C2Hf3N2Ru [R-3m] by PET-OMat-S (machine-learned potential) (remark: without LO-TO splitting) -> top zone-centre optical mode 650 cm^-1